Calculated properties

[r2SCAN ΔSCF] amorphous Al2O3 MIM capacitor with Mo(110) electrodes, Al atom (bonded to 3 O at 1.82 to 1.86 Å and 3 Mo at 2.78 to 3.00 Å; 2.3 Å into the amorphous Al2O3 from the electrode's outer plane) in a stack (remark: atoms' shifts narrowly missed their lab check; one small model of the interface; the stack has a lower, rebuilt form; the oxide's binding energies are probably too high): Fermi-level-referenced Al 2p binding energy (calibrated with one measured line) = 74.04 eV